## orthorhombic Bi2O2S(021)/InSe(0001) [P-6m2] stack
r2SCAN+rVV10 with HSE06 band edges results
valence band lineup (Bi2O2S measured from InSe): 0.445 eV
conduction band lineup (Bi2O2S measured from InSe): 0.680 eV

## Pnnm NiSb2(101) on P63mc CdS(10-10)
r2SCAN+rVV10 with HSE06 band edges results
remark: this method failed a lab check: a barrier's change between two metals on one substrate
n-SBH: 0.426 eV
p-SBH: 1.76 eV

## Ir(001) on WO3(001) (monoclinic tungsten trioxide structure)
r2SCAN+rVV10 with HSE06 band edges results
n-SBH: 0.351 eV

## K(110)/rock salt-structured TaN(110)
r2SCAN+rVV10 results
metal–substrate distance: 2.11 Å

## orthorhombic Y3Co (space group Pnma, No. 62)
r2SCAN results
formation enthalpy: -0.03 eV per atom

## Si1−xGex (x = 0.90625)/ZnS0.6875Se0.125Te0.1875, strained to GaAs (110)
HSE06 + spin-orbit coupling results
remark: this method failed a lab check: barrier for electrons
conduction band lineup (ZnS0.6875Se0.125Te0.1875 measured from Si0.09375Ge0.90625): 0.0540 eV

## MoSi2N4/GaS heterobilayer
HSE06 with r2SCAN's spin-orbit shift results
computed band gap E_g of GaS: 3.30 eV
computed band gap E_g of MoSi2N4: 2.40 eV

## orthorhombic Si2N2O(010) deposited on orthorhombic ScAlO3(110)
r2SCAN+rVV10 results
work of separation W_sep: 2.80 J m-2
minimum interfacial distance: 1.60 Å
interfacial dipole shift: 1.03 eV

## tetragonal silica (space group I-42d, No. 122)
r2SCAN results
formation enthalpy: -3.02 eV per atom
measured: SiO2 (phase not stated): formation enthalpy = -910.9 kJ/mol (298 K)

## GaP/In0.375Ga0.625P on In0.125Ga0.875P(001)
HSE06 + spin-orbit coupling results
conduction band lineup (In0.375Ga0.625P measured from GaP): 0.0602 eV
valence band lineup (GaP measured from In0.375Ga0.625P): -0.0811 eV
computed band gap E_g of GaP: 2.07 eV
computed band gap E_g of In0.375Ga0.625P: 2.05 eV

## AlxGa1−xN (x = 0.625)/AlxGa1−xN (x = 0.75), strained to AlN (10−10)
HSE06 + spin-orbit coupling results
conduction band lineup (Al0.75Ga0.25N measured from Al0.625Ga0.375N): 0.153 eV
computed band gap E_g of Al0.625Ga0.375N: 4.71 eV
computed band gap E_g of Al0.75Ga0.25N: 4.99 eV

## tetragonal Ta2Ni9Cu (space group P4/mmm, No. 123)
r2SCAN results
atomic volume: 11.6 Å^3/atom

## cubic SrTiO3(100)/tetragonal CuInSe2(110) stack
r2SCAN+rVV10 with HSE06 band edges results
valence band lineup (SrTiO3 measured from CuInSe2): -1.90 eV
conduction band lineup (SrTiO3 measured from CuInSe2): 0.699 eV

## hexagonal WN(10-12) deposited on orthorhombic SrBi2Ta2O9(100)
r2SCAN+rVV10 results
minimum interfacial distance: 2.02 Å
interfacial dipole shift: -1.64 eV

## antiperovskite Ti3AlN(100) deposited on trigonal SrZn2As2(10-11)
r2SCAN+rVV10 results
remark: this method failed a lab check: work of separation
work of separation W_sep: 1.39 J m-2

## δ-NbN(100) deposited on NaTl-type LiGa(111)
r2SCAN+rVV10 results
work of separation W_sep: 1.41 J m-2
minimum interfacial distance: 1.89 Å
Φ(NbN) − Φ(LiGa): -0.0809 eV